Computed values

Calculations on cobalt atom replacing molybdenum next to a missing selenium atom in a free-standing 2H-MoSe2 monolayer with r2SCAN+rVV10 + spin-orbit coupling (remark: such values missed their lab check) yield a trap level Et − Ev (0/+) of 0.13 eV, a donor ionization energy (0/+) of 1.34 eV, a defect level ε(+1/0) with respect to the vacuum level of -5.35 eV, an acceptor ionization energy (-/0) of 0.96 eV, a trap depth Ec − Et (-/0) of 0.50 eV and a defect level ε(0/-1) with respect to the vacuum level of -4.52 eV. Calculations on an extra Y atom in OSG (SiCOH) with a methyl group on every Si (ensemble mean over amorphous models, lowest-energy site in each) with r²SCAN (remark: not checked against measurements; the glass is a bond-switching model) yield a trap level Et − Ev (+/2+) of 1.09 eV and a trap level Et − Ev (0/+) of 4.62 eV. Calculations on a F_C-V_C pair in 4H-carborundum (kk configuration on C sites, total magnetic moment 0 μ_B for q = +1 and 1 μ_B for q = 0, metastable configuration for q = +1) with HSE yield a trap level Et − Ev (0/+) of 2.02 eV and a donor ionization energy (0/+) of 1.12 eV. With HSE, we obtain for the Fe_Ti defect in anatase titania (total spin moment of 3 μB in the +1 charge state and 4 μB in the 0 charge state) (remark: the same atoms are lower as another defect; the host itself traps this carrier about as well) a trap level Et − Ev (0/+) of 0.90 eV and a donor ionization energy (0/+) of 2.78 eV. With r²SCAN, we obtain for Sr on La's site next to interstitial H in hexagonal La2O3 in P-3m1 (in its lowest form at each charge) (remark: the pair may not be bound; not checked against measurements) a trap level Et − Ev (2-/0) of 2.73 eV, a shift per unit pressure of the (0/-2) defect level measured from the valence band edge, ET − EV of 2 meV/GPa and a pressure coefficient of EC − ε(0/-2) of 0 meV/GPa. Calculations on the Sb_Hf defect in hafnon (hafnium orthosilicate) (total spin moment of 1 μB in the -2 charge state and 0 μB in the -3 charge state) with DD-r2SCAN (remark: one charge is never the lowest (negative U)) yield a trap level Et − Ev (3-/2-) of 7.51 eV and a trap depth Ec − Et (3-/2-) of 1.07 eV. With HSE, we obtain for B on Be's site in wurtzite BeO in P63mc (net spin 1 μB at charge 0 and 0 μB at charge -1) (remark: one charge is never the lowest (negative U)) an acceptor ionization energy (-/0) of 6.71 eV and a trap depth Ec − Et (-/0) of 2.85 eV. With PBEsol on r2SCAN geometries, we obtain for Au_i in amorphous SiO2 (ensemble mean over amorphous models, lowest-energy site in each) (remark: not checked against measurements; a learned potential made the glass; inside a band) a trap level Et − Ev (+/2+) of -0.76 eV. Calculations on Fe on Cd's site in Mg3CdTe4 in P-43m (an ordered alloy) with DD-RSH-CAM (remark: spin-orbit coupling matters here, and is left out; less sure for a partly filled d or f shell; this method missed its lab check) yield a trap level Et − Ev (0/+) of 0.23 eV and a donor ionization energy (0/+) of 3.12 eV. With HSE, we obtain for Re on Ga's site in zinc-blende GaP in F-43m (remark: spin-orbit coupling matters here, and is left out; less sure for a partly filled d or f shell) a trap level Et − Ev (0/+) of 0.36 eV, a donor ionization energy (0/+) of 1.90 eV, an acceptor ionization energy (-/0) of 1.74 eV and a trap depth Ec − Et (-/0) of 0.52 eV. Calculations on lead atom replacing tellurium in a free-standing 2H-MoTe2 monolayer with r2SCAN+rVV10 (remark: such values missed their lab check) yield a trap level Et − Ev (0/+) of 0.00 eV, a donor ionization energy (0/+) of 1.18 eV, a defect level ε(+1/0) with respect to the vacuum level of -5.08 eV, an acceptor ionization energy (-/0) of 0.85 eV, a trap depth Ec − Et (-/0) of 0.33 eV and a defect level ε(0/-1) with respect to the vacuum level of -4.23 eV. With HSE, we obtain for the Si_Y defect in cubic yttrium(III) oxide (Y site with 6 O ligands, mean bond length 2.28 Å, net spin moment 0 μB when the charge is -1 and 1 μB when it is -2, metastable geometry at charge -1) (remark: it has rearranged away from the named sites) a trap level Et − Ev (2-/-) of 4.81 eV and a trap depth Ec − Et (2-/-) of 0.84 eV. With DD-r2SCAN, we obtain for a F_O-Sc_Hf pair in polar orthorhombic hafnium dioxide in #29 (minimum-energy configuration at every charge state) (remark: not checked against measurements) a trap level Et − Ev (2-/0) of 6.16 eV, a shift per unit pressure of the (0/-2) defect level measured from the valence band edge, ET − EV of 15 meV/GPa and a pressure coefficient of EC − ε(0/-2) of -4 meV/GPa. With r2SCAN+rVV10 + spin-orbit coupling, we obtain for freestanding monolayer h-BN with Fe substituted at the B site (remark: such values missed their lab check) a trap level Et − Ev (0/+) of -0.22 eV, a defect level ε(+1/0) with respect to the vacuum level of -6.26 eV, an acceptor ionization energy (-/0) of 3.33 eV and a defect level ε(0/-1) with respect to the vacuum level of -2.71 eV. Calculations on a Ca_Al-Cl_O pair in alpha-aluminium oxide in #167 (minimum-energy configuration at every charge state) with HSE (remark: not checked against measurements) yield a trap level Et − Ev (0/+) of 0.84 eV, a shift per unit pressure of the (+1/0) defect level measured from the valence band edge, ET − EV of -4 meV/GPa and a pressure coefficient of EC − ε(+1/0) of 55 meV/GPa. With HSE, we obtain for a Ga_Mg-Na_Mg pair in magnesia (minimum-energy configuration at every charge state) (remark: the pair may not be bound; not checked against measurements) a trap level Et − Ev (2-/0) of 6.06 eV, a shift per unit pressure of the (0/-2) defect level measured from the valence band edge, ET − EV of 57 meV/GPa and a pressure coefficient of EC − ε(0/-2) of 7 meV/GPa. With HSE, we obtain for the Re_Zn defect in zinc(II) selenide (remark: spin-orbit coupling matters here, and is left out; less sure for a partly filled d or f shell; the host's gap may be too narrow) a trap level Et − Ev (+/2+) of 0.46 eV, a trap depth Ec − Et (+/2+) of 1.96 eV, a trap level Et − Ev (0/+) of 1.48 eV and a donor ionization energy (0/+) of 0.94 eV. Calculations on the Si_i defect in luzonite-type Ga0.75Al0.25As (alloy with an ordered atomic arrangement) with r2SCAN with HSE06 band edges (remark: a charge may not be stable; a lower state may be missing; the guest may have taken a host atom's site; an unsure finite-size correction) yield a trap level Et − Ev (2+/4+) of 0.10 eV and a trap depth Ec − Et (2+/4+) of 1.58 eV. Calculations on Ca on Ga's site next to Mn on Ga's site in wurtzite GaN in P63mc (net spin 4 μB at charge -1 and 5 μB at charge -2) with DD-r2SCAN (remark: the pair isn't bound at some charges) yield a trap level Et − Ev (2-/-) of 2.59 eV and a trap depth Ec − Et (2-/-) of 1.10 eV. With r2SCAN with HSE06 band edges, we obtain for Ir on Sc's site in cubic Sc2O3 in Ia-3 (on the 8a site with 6 O neighbours at a mean 2.12 Å) (remark: spin-orbit coupling matters here, and is left out; less sure for a partly filled d or f shell; an unsure finite-size correction; the host's gap may be too narrow) a trap level Et − Ev (4-/3-) of 4.76 eV and a trap depth Ec − Et (4-/3-) of 0.93 eV. With DD-RSH-CAM, we obtain for the Ta_Al defect in cubic ordered In0.25Al0.75As in #215 (alloy with an ordered atomic arrangement) (remark: spin-orbit coupling matters here, and is left out; less sure for a partly filled d or f shell) a trap level Et − Ev (+/2+) of 0.38 eV, a trap depth Ec − Et (+/2+) of 1.87 eV, a trap level Et − Ev (0/+) of 1.04 eV and a donor ionization energy (0/+) of 1.22 eV. With r2SCAN with HSE06 band edges, we obtain for the Si_P defect in tetragonal ordered In0.5Al0.5P in #115 (remark: this method missed its lab check) an acceptor ionization energy (-/0) of 0.71 eV and a trap depth Ec − Et (-/0) of 1.56 eV. With HSE, we obtain for a Sn_Si-N_i pair in elemental silicon (total spin moment of 0 μB in the +1 charge state and 1 μB in the 0 charge state) a trap level Et − Ev (0/+) of 0.62 eV and a donor ionization energy (0/+) of 0.52 eV. Calculations on the C_Al defect in rhombohedral aluminum trifluoride with HSE (remark: the host's gap may be too narrow; this method missed its lab check) yield a trap level Et − Ev (4-/3-) of 10.20 eV and a trap depth Ec − Et (4-/3-) of 0.34 eV.